Calculated properties

Ba2As (space group I4/mmm, No. 139) was studied in r2SCAN+rVV10, where its formation energy from the elements equals -1.08 eV/atom.
Within r2SCAN+rVV10, NaLuTe2 (space group R-3m, No. 166) is found to have a formation energy from the elements of -1.49 eV/atom.